DFT results

1. Mg2Pt9Ir (space group P4/mmm): DFT-HSE06 (remark: doubtful) net magnetization 0.3 μB per atom
2. tetragonal Fe3N2 (space group I4/mmm, no. 139), nonmagnetic calculation: DFT-r2SCAN calculated Eg 0.0 eV